{"formula": "Ga3P2As", "sg": "P3m1", "xc": "LDA", "cell length a [angstrom]": 3.861, "unit-cell parameter c [angstrom]": 9.460, "mass per unit volume [g cm⁻³]": 4.704, "average nearest-neighbor distance [angstrom]": 2.347, "separation of the closest pair of atoms [angstrom]": 2.332}
{"formula": "zinc telluride", "sg": "I-4m2", "case": "substitutional I impurity at the Te site, biaxial ε_∥ = -1.2% on (001), 12.5% I", "xc": "PBE", "cell length a [angstrom]": 4.318, "unit-cell parameter c [angstrom]": 6.442, "average distance from the dopant site to its 4 nearest neighbors [angstrom]": 2.875, "relative change in mean atomic volume [%]": 2.944}
{"formula": "GeSi2N4", "sg": "P2_1/m", "case": "substitutional Al impurity at the Si site (site 2 of 2), substitution level 1/8", "xc": "PBEsol", "cell length a [angstrom]": 7.808, "cell length b [angstrom]": 2.979, "unit-cell parameter c [angstrom]": 7.824, "average distance from the dopant site to its 4 nearest neighbors [angstrom]": 1.832, "relative change in mean atomic volume [%]": 1.687}
{"formula": "SnGe3", "sg": "Pmn21", "case": "B substituting for Ge (next to 4 Ge), 4.17% B", "xc": "LDA", "cell length a [angstrom]": 4.059, "cell length b [angstrom]": 8.182, "unit-cell parameter c [angstrom]": 5.791, "average distance from the dopant site to its 4 nearest neighbors [angstrom]": 2.119, "relative change in mean atomic volume [%]": -3.365}